## *RuO2 → *RuO + *O over Ru(10-15)
optB88-vdW//rev-vdW-DF2 results
remark: this method puts whole depositions too far uphill
reaction energy E_rxn, non-interacting separate adsorbates: -0.56 eV